Computed values

compound  case  functional  remark  segregation energy at the most favourable site relative to the corresponding bulk RuAl site, negative if bound [eV]
substitutional Si on Ru sites at the Σ3 (111)[1$\bar{1}$0] STGB in CsCl-structured RuAl  solute coverage of 1.62 nm⁻²  RPBE  not checked against measurements  -1.32